{"formula": "orthorhombic Hf2TeSe", "sg": "Imma, #74", "xc": "r2SCAN+D3(BJ)", "mean separation ⟨d⟩ between selenium and its 5 closest neighbors [Å]": 2.755}
{"formula": "monoclinic La4Se3SCl4", "sg": "Pm, #6", "xc": "r²SCAN", "mean separation ⟨d⟩ between selenium and its 5 closest neighbors [Å]": 3.176, "mean separation ⟨d⟩ between sulfur and its 5 closest neighbors [Å]": 3.130}